Simulation summary

rev-vdW-DF2 gives HfCp(NMe2)3 on bare Ir(111) (adsorbed as the whole molecule, 0.98 per square nanometre) (remark: partly dissociated, with a bond stretched by over 18%) a shortest Hf_ads–Ir_surf bond distance of 2.62 angstrom.